Compound & Method & Remark & Harmonic free energy of adsorption at 10 Pa (200 °C) [eV] & Harmonic free energy of adsorption at 10 Pa (300 °C) [eV] & Harmonic free energy of adsorption at 10 Pa (400 °C) [eV] \\
\hline
cyclo[CH2CH2CH2CH2CH2] adsorbed on Mo/Si-terminated tetragonal MoSi2(110) & optB88-vdW//rev-vdW-DF2 & the same calculation in rev-vdW-DF2 missed its lab check on binding energies & 0.47 & 0.71 & 0.94 \\
AlCp adsorbed on Al/Cu-terminated θ-CuAl2(101) & r²SCAN+rVV10//rev-vdW-DF2 & the same calculation in rev-vdW-DF2 missed its lab check on binding energies & -0.80 & -0.57 & -0.34 \\
CH$_{3}$CH$_{2}$CH$_{3}$/Rh(100) adsorption system & rev-vdW-DF2 & this method missed its lab check on binding energies & 0.62 & 0.83 & 1.05 \\
Al(N(CH3)2)2Cp adsorbed on Al-terminated D023-ZrAl3(110) & RPBE//rev-vdW-DF2 & the same calculation in rev-vdW-DF2 missed its lab check on binding energies & 0.60 & 0.94 & 1.28 \\
cyclo[CH(CH2CH3)CH2CH2CH2CH2] adsorbed on Ir(100) & optB88-vdW//rev-vdW-DF2 & the same calculation in rev-vdW-DF2 missed its lab check on binding energies & 0.16 & 0.43 & 0.69 \\
CH2CHCCH adsorbed on Al-terminated NiAl(100) & RPBE//rev-vdW-DF2 & the same calculation in rev-vdW-DF2 missed its lab check on binding energies & -1.38 & -1.07 & -0.77 \\
Al(N(CH$_{3}$)$_{2}$)2Cl on Al-terminated Ni$_{2}$Al$_{3}$(10$\bar{1}$1) & r²SCAN+rVV10//rev-vdW-DF2 & the same calculation in rev-vdW-DF2 missed its lab check on binding energies & -1.97 & -1.65 & -1.33 \\
Zr(N(CH3)2)3Cp adsorbed on Si-terminated ZrSi2(021) (axes c < a < b) & r²SCAN+rVV10//rev-vdW-DF2 & the same calculation in rev-vdW-DF2 missed its lab check on binding energies & 0.17 & 0.51 & 0.84 \\